| formula | system | functional | remark | C 1s chemical shift ΔE_b against C with 3 H and one C as neighbours in a free triethylaluminium (TEAl) molecule [eV] |
|---|---|---|---|---|
| ZrO2(-111) (monoclinic, clean surface) | C atom (bonded to 3 H and C; 1.9 Å above the adsorbate-free surface's top heavy atom; one of 2 alike) of intact adsorbed AlEt3, adsorbed at a surface density of 0.75 × 10¹⁴ per cm² | PBEsol ΔSCF on r2SCAN+rVV10 geometries | not checked against measurements | -0.78 |